Calculated properties

With r²SCAN, we obtain for NiDyGe [Pnma] a bare plasma frequency ωpl of 3.56 eV, a vF,rms of 3.88 ×10⁵ m/s, a ρ0 × λ of 16.0 ×10⁻¹⁶ Ω m², a lowest Drude plasma frequency of 3.13 eV, a Drude plasma energy (maximum over directions) of 4.23 eV and a ρλ product along the best axis of 10.9 ×10⁻¹⁶ Ω m².
Calculations on Y2Ni3AlSi4 [P-4m2] with r²SCAN yield a bare plasma frequency ωpl of 4.53 eV, a vF,rms of 6.17 ×10⁵ m/s, a ρ0 × λ of 15.7 ×10⁻¹⁶ Ω m², a lowest Drude plasma frequency of 2.69 eV, a Drude plasma energy (maximum over directions) of 5.22 eV and a ρλ product along the best axis of 12.1 ×10⁻¹⁶ Ω m².
Calculations on Ir2Ca3Ge4 [C2/m] with r²SCAN yield a bare plasma frequency ωpl of 3.02 eV, a vF,rms of 4.07 ×10⁵ m/s, a ρ0 × λ of 23.1 ×10⁻¹⁶ Ω m², a lowest Drude plasma frequency of 2.42 eV, a Drude plasma energy (maximum over directions) of 3.37 eV and a ρλ product along the best axis of 19.5 ×10⁻¹⁶ Ω m².
With r²SCAN, we obtain for IrRuLaP2 [I-4m2] a bare plasma frequency ωpl of 4.06 eV, a vF,rms of 5.73 ×10⁵ m/s, a ρ0 × λ of 17.8 ×10⁻¹⁶ Ω m², a lowest Drude plasma frequency of 3.86 eV, a Drude plasma energy (maximum over directions) of 4.43 eV and a ρλ product along the best axis of 13.9 ×10⁻¹⁶ Ω m².
Calculations on TiPt7Ge2 [I4/mmm] with r²SCAN yield a bare plasma frequency ωpl of 3.76 eV, a vF,rms of 5.15 ×10⁵ m/s, a ρ0 × λ of 19.1 ×10⁻¹⁶ Ω m², a lowest Drude plasma frequency of 3.05 eV, a Drude plasma energy (maximum over directions) of 4.07 eV and a ρλ product along the best axis of 16.7 ×10⁻¹⁶ Ω m².
Calculations on Ti2MoNi [P4/mmm] with r²SCAN yield a bare plasma frequency ωpl of 4.54 eV, a vF,rms of 3.69 ×10⁵ m/s, a ρ0 × λ of 9.49 ×10⁻¹⁶ Ω m², a lowest Drude plasma frequency of 3.80 eV, a Drude plasma energy (maximum over directions) of 4.87 eV and a ρλ product along the best axis of 7.95 ×10⁻¹⁶ Ω m².
Calculations on BaCu2Al [P63/mmc] with r²SCAN yield a bare plasma frequency ωpl of 4.92 eV, a vF,rms of 6.62 ×10⁵ m/s, a ρ0 × λ of 15.0 ×10⁻¹⁶ Ω m², a lowest Drude plasma frequency of 2.15 eV, a Drude plasma energy (maximum over directions) of 5.84 eV and a ρλ product along the best axis of 11.2 ×10⁻¹⁶ Ω m².
Calculations on Y4AsP3 [Cmmm] with r²SCAN yield a bare plasma frequency ωpl of 1.55 eV, a vF,rms of 5.39 ×10⁵ m/s, a ρ0 × λ of 115 ×10⁻¹⁶ Ω m², a lowest Drude plasma frequency of 1.48 eV, a Drude plasma energy (maximum over directions) of 1.68 eV and a ρλ product along the best axis of 101 ×10⁻¹⁶ Ω m².
Calculations on MgCa2 [I4/mmm] with r²SCAN yield a bare plasma frequency ωpl of 4.92 eV, a vF,rms of 6.13 ×10⁵ m/s, a ρ0 × λ of 13.3 ×10⁻¹⁶ Ω m², a lowest Drude plasma frequency of 4.90 eV, a Drude plasma energy (maximum over directions) of 4.96 eV and a ρλ product along the best axis of 13.1 ×10⁻¹⁶ Ω m².
Calculations on Zn3Sr2Ge [Fmmm] with r²SCAN yield a bare plasma frequency ωpl of 2.83 eV, a vF,rms of 4.27 ×10⁵ m/s, a ρ0 × λ of 29.8 ×10⁻¹⁶ Ω m², a lowest Drude plasma frequency of 1.61 eV, a Drude plasma energy (maximum over directions) of 3.29 eV and a ρλ product along the best axis of 22.1 ×10⁻¹⁶ Ω m².
Calculations on PdRh [R-3m] with r²SCAN yield a bare plasma frequency ωpl of 6.69 eV, a vF,rms of 3.68 ×10⁵ m/s, a ρ0 × λ of 4.80 ×10⁻¹⁶ Ω m², a lowest Drude plasma frequency of 6.00 eV, a Drude plasma energy (maximum over directions) of 7.02 eV and a ρλ product along the best axis of 4.54 ×10⁻¹⁶ Ω m².
Calculations on LaFeSn [P4/nmm] with r²SCAN yield a bare plasma frequency ωpl of 1.86 eV, a vF,rms of 2.53 ×10⁵ m/s, a ρ0 × λ of 37.8 ×10⁻¹⁶ Ω m², a lowest Drude plasma frequency of 1.67 eV, a Drude plasma energy (maximum over directions) of 1.95 eV and a ρλ product along the best axis of 36.2 ×10⁻¹⁶ Ω m².
With r²SCAN, we obtain for BiGa2Mg5 [I4/mcm] a bare plasma frequency ωpl of 4.07 eV, a vF,rms of 5.70 ×10⁵ m/s, a ρ0 × λ of 18.6 ×10⁻¹⁶ Ω m², a lowest Drude plasma frequency of 3.49 eV, a Drude plasma energy (maximum over directions) of 4.33 eV and a ρλ product along the best axis of 16.8 ×10⁻¹⁶ Ω m².
Calculations on Ca2RuGa2 [Immm] with r²SCAN yield a bare plasma frequency ωpl of 4.18 eV, a vF,rms of 5.37 ×10⁵ m/s, a ρ0 × λ of 16.6 ×10⁻¹⁶ Ω m², a lowest Drude plasma frequency of 2.68 eV, a Drude plasma energy (maximum over directions) of 5.93 eV and a ρλ product along the best axis of 9.11 ×10⁻¹⁶ Ω m².
With r²SCAN, we obtain for Cu2Sr2SbAs [P-6m2] a bare plasma frequency ωpl of 0.39 eV, a vF,rms of 2.31 ×10⁵ m/s, a ρ0 × λ of 891 ×10⁻¹⁶ Ω m², a lowest Drude plasma frequency of 0.18 eV, a Drude plasma energy (maximum over directions) of 0.46 eV and a ρλ product along the best axis of 667 ×10⁻¹⁶ Ω m².
Calculations on NbBeSi [Pnma] with r²SCAN yield a bare plasma frequency ωpl of 4.16 eV, a vF,rms of 4.87 ×10⁵ m/s, a ρ0 × λ of 14.6 ×10⁻¹⁶ Ω m², a lowest Drude plasma frequency of 3.27 eV, a Drude plasma energy (maximum over directions) of 4.66 eV and a ρλ product along the best axis of 12.1 ×10⁻¹⁶ Ω m².
With r²SCAN, we obtain for IrMnV2 [F-43m] a bare plasma frequency ωpl of 1.33 eV, a vF,rms of 3.14 ×10⁵ m/s, a ρ0 × λ of 98.1 ×10⁻¹⁶ Ω m² and a transport spin polarization of -83 %.
Calculations on Cu2Zn5Ga12 [C2/m] with r²SCAN yield a bare plasma frequency ωpl of 5.37 eV, a vF,rms of 8.28 ×10⁵ m/s, a ρ0 × λ of 15.1 ×10⁻¹⁶ Ω m², a lowest Drude plasma frequency of 4.92 eV, a Drude plasma energy (maximum over directions) of 5.64 eV and a ρλ product along the best axis of 13.8 ×10⁻¹⁶ Ω m².
Calculations on SnHf4C2S [P-6m2] with r²SCAN yield a bare plasma frequency ωpl of 3.98 eV, a vF,rms of 5.61 ×10⁵ m/s, a ρ0 × λ of 18.1 ×10⁻¹⁶ Ω m², a lowest Drude plasma frequency of 2.44 eV, a Drude plasma energy (maximum over directions) of 4.56 eV and a ρλ product along the best axis of 14.3 ×10⁻¹⁶ Ω m².
Calculations on La2Pt4Zn3In [P-4m2] with r²SCAN yield a bare plasma frequency ωpl of 4.31 eV, a vF,rms of 5.54 ×10⁵ m/s, a ρ0 × λ of 15.3 ×10⁻¹⁶ Ω m², a lowest Drude plasma frequency of 3.85 eV, a Drude plasma energy (maximum over directions) of 4.52 eV and a ρλ product along the best axis of 13.7 ×10⁻¹⁶ Ω m².
Calculations on RhCo6Fe [Amm2] with r²SCAN yield a bare plasma frequency ωpl of 6.12 eV, a vF,rms of 5.27 ×10⁵ m/s, a ρ0 × λ of 8.52 ×10⁻¹⁶ Ω m², a lowest Drude plasma frequency of 5.90 eV, a Drude plasma energy (maximum over directions) of 6.52 eV and a ρλ product along the best axis of 6.67 ×10⁻¹⁶ Ω m².
Calculations on HfMn4Pt15 [P4/mmm] with r²SCAN yield a bare plasma frequency ωpl of 4.34 eV, a vF,rms of 3.93 ×10⁵ m/s, a ρ0 × λ of 11.9 ×10⁻¹⁶ Ω m², a lowest Drude plasma frequency of 3.86 eV, a Drude plasma energy (maximum over directions) of 4.56 eV and a ρλ product along the best axis of 10.7 ×10⁻¹⁶ Ω m².
Calculations on AlNi7As2 [I4/mmm] with r²SCAN yield a bare plasma frequency ωpl of 4.39 eV, a vF,rms of 5.30 ×10⁵ m/s, a ρ0 × λ of 14.3 ×10⁻¹⁶ Ω m², a lowest Drude plasma frequency of 4.13 eV, a Drude plasma energy (maximum over directions) of 4.86 eV and a ρλ product along the best axis of 12.6 ×10⁻¹⁶ Ω m².
With r²SCAN, we obtain for BiMg16La2 [R3m] a bare plasma frequency ωpl of 2.45 eV, a vF,rms of 3.74 ×10⁵ m/s, a ρ0 × λ of 34.7 ×10⁻¹⁶ Ω m², a lowest Drude plasma frequency of 2.39 eV, a Drude plasma energy (maximum over directions) of 2.57 eV and a ρλ product along the best axis of 34.5 ×10⁻¹⁶ Ω m².
Calculations on Cu2RhSc8 [C2/m] with r²SCAN yield a bare plasma frequency ωpl of 1.32 eV, a vF,rms of 1.76 ×10⁵ m/s, a ρ0 × λ of 53.7 ×10⁻¹⁶ Ω m², a lowest Drude plasma frequency of 1.15 eV, a Drude plasma energy (maximum over directions) of 1.40 eV and a ρλ product along the best axis of 44.1 ×10⁻¹⁶ Ω m².
Calculations on AlMn2C [P63/mmc] with r²SCAN yield a bare plasma frequency ωpl of 2.75 eV, a vF,rms of 3.16 ×10⁵ m/s, a ρ0 × λ of 22.5 ×10⁻¹⁶ Ω m², a lowest Drude plasma frequency of 2.10 eV, a Drude plasma energy (maximum over directions) of 3.03 eV and a ρλ product along the best axis of 20.5 ×10⁻¹⁶ Ω m².
Calculations on RhPt3Te8 [C2/m] with r²SCAN+rVV10 yield a bare plasma frequency ωpl of 3.61 eV, a vF,rms of 8.16 ×10⁵ m/s, a ρ0 × λ of 33.4 ×10⁻¹⁶ Ω m², a lowest Drude plasma frequency of 2.96 eV, a Drude plasma energy (maximum over directions) of 3.90 eV and a ρλ product along the best axis of 29.1 ×10⁻¹⁶ Ω m².
With r²SCAN, we obtain for In2Sr3Ge2 [Immm] a bare plasma frequency ωpl of 2.41 eV, a vF,rms of 5.16 ×10⁵ m/s, a ρ0 × λ of 44.6 ×10⁻¹⁶ Ω m², a lowest Drude plasma frequency of 0.90 eV, a Drude plasma energy (maximum over directions) of 3.00 eV and a ρλ product along the best axis of 25.6 ×10⁻¹⁶ Ω m².
With r²SCAN, we obtain for Pt5PdRh4 [P4/mmm] a bare plasma frequency ωpl of 6.25 eV, a vF,rms of 4.21 ×10⁵ m/s, a ρ0 × λ of 5.95 ×10⁻¹⁶ Ω m², a lowest Drude plasma frequency of 5.18 eV, a Drude plasma energy (maximum over directions) of 6.72 eV and a ρλ product along the best axis of 4.98 ×10⁻¹⁶ Ω m².
Calculations on BaPt2O4 [I41/a] with r²SCAN yield a bare plasma frequency ωpl of 1.85 eV, a vF,rms of 2.07 ×10⁵ m/s, a ρ0 × λ of 31.5 ×10⁻¹⁶ Ω m², a lowest Drude plasma frequency of 1.73 eV, a Drude plasma energy (maximum over directions) of 2.07 eV and a ρλ product along the best axis of 26.7 ×10⁻¹⁶ Ω m².
With r²SCAN+U, we obtain for Ba3Fe2GaO9 [P-3m1] a bare plasma frequency ωpl of 1.76 eV, a vF,rms of 2.23 ×10⁵ m/s, a ρ0 × λ of 42.4 ×10⁻¹⁶ Ω m², a lowest Drude plasma frequency of 1.60 eV, a Drude plasma energy (maximum over directions) of 1.83 eV and a ρλ product along the best axis of 38.6 ×10⁻¹⁶ Ω m².
Calculations on InMgBa2 [Cmcm] with r²SCAN yield a bare plasma frequency ωpl of 2.19 eV, a vF,rms of 3.43 ×10⁵ m/s, a ρ0 × λ of 37.6 ×10⁻¹⁶ Ω m², a lowest Drude plasma frequency of 1.44 eV, a Drude plasma energy (maximum over directions) of 2.70 eV and a ρλ product along the best axis of 27.1 ×10⁻¹⁶ Ω m².